DFT-r2SCAN run on CdTe (space group F-43m) doped with 4.5×10²⁰ cm⁻³ Cl occupying 3.12% of the Te sublattice, ordered neutral dopants, lattice constants fixed at pristine r2SCAN+rVV10 values (remark: not checked against measurements) finished: SOC correction to E_F − E_C in a rigid-band model of the pristine host at equal electron density = 0.006 eV